- a rearranged form of hydroxylated tetragonal SrTiO3(001), SrO-ended, with OH that bridge two Sr and lattice OH, after replacing 3.3 OH per nm² by F, 1.21 nm² cell: r2SCAN+rVV10 (remark: from a provisional projection) arithmetic mean of the F-Sr ICOHP over added F atoms bonded to 2 Sr -0.97 eV, ICOBI bond index of the F–Sr bonds, averaged over added F with Sr coordination number 2 0.11